DFT results

SOGGA gives Au3InSb2 [I4/mmm] an average DOS within approximately ±0.2 eV of the Fermi level of 0.420 states/eV per atom.

r2SCAN predicts that the (11-20) surface of Mo2Ru3Ni [P3m1] (5.4 Å thick film) has an average nearest-neighbour interatomic distance of 2.495 Å, an extent of the slab's atomic coordinates along the surface normal of 3.999 Å and a closest atom–atom distance of 2.377 Å.

r2SCAN predicts that substitutional Pb on the In site (PbIn) (next to 4 Ca, 2 Ga and 6 In) in ordered CaIn2.5Ga0.5 [I4/mmm] (1 out of 20) has an average DOS within approximately ±0.4 eV of the Fermi level of 0.459 states/eV per atom.

LDA predicts that the (110) surface of MgSc3Ru2 [P4/mmm] (6.8 Å thick film) has a vacuum work function of 4.1 eV.

r2SCAN gives substitutional As on the Zn site (AsZn) in ZnTe [P6422] (1 out of 12) a total spin magnetic moment of the cell of 1 μB and a max. atomic spin moment ms of 0.417 μB.

HSE06 predicts that RbCuMnTeS [C2221] (remark: not the ground state) has a mean bond length at the S site for 4-fold coordination of 2.440 Å.

r2SCAN gives the (010) surface of Rb2NaMnO4 [P21/m] (11.9 Å thick film) an E_vac − E_VBM of 3.9 eV.

AM05 predicts that substitutional Pd on the Ag site (PdAg) in CaAg2O4 [I41/a] (1 out of 8) (remark: doubtful) has a calculated largest gap near EF of 0.563 eV.

PBEsol gives a neutral Sc-on-As antisite (ScAs) (site 2 of 2) in Sc6As3SeS2 [C2/m] (36 atoms per supercell, pure elements as reference) a defect formation energy of 5.0 eV.

r2SCAN predicts that Au4Cu2Zn3 [C2/m] has a lattice parameter a of 11.97 Å, a b-axis lattice constant of 3.773 Å, a unit cell dimension c of 6.295 Å, a crystallographic density Dx of 13.66 g/cc, an average nearest-neighbour interatomic distance of 2.653 Å and a conventional unit cell angle β of 108.2 degrees.

PBEsol predicts that substitutional O on the N site (ON) in Sm3InN [Pm-3m] (1 out of 8) has a lattice parameter a of 4.912 Å, an average nearest-neighbor distance at the 6-coordinate dopant site of 2.486 Å and a change in average atomic volume of 0.004 %.

PBEsol predicts that the (11-20) surface of ordered Ga0.25Al0.75As0.75Sb0.25 [P3m1] (4.1 Å thick film) has a γ_surf of 0.6 J/m^2.